DFT results

Q: What does r²SCAN give for Cs2H3AsSeO8 (space group P-1, #2)?
A: The 5p orbital population per Cs atom (occupied states) is 6.0, the occupied Cs 5p band center relative to the valence band maximum is -5.27 eV, the 1s orbital population per H atom (occupied states) is 0.4, the occupied H 1s band center relative to the valence band maximum is -6.63 eV, the 4s orbital population per As atom (occupied states) is 0.6 and the occupied As 4s band center relative to the valence band maximum is -8.48 eV.

Task: estimate the r²SCAN result for Sc2NiCuC (space group P4/mmm, #123).
Answer: 3d orbital population per Sc atom (occupied states) 1.9, occupied Sc 3d band center relative to the Fermi level -2.35 eV, 3d orbital population per Ni atom (occupied states) 8.6, occupied Ni 3d band center relative to the Fermi level -2.62 eV, 3d orbital population per Cu atom (occupied states) 9.7 and occupied Cu 3d band center relative to the Fermi level -3.07 eV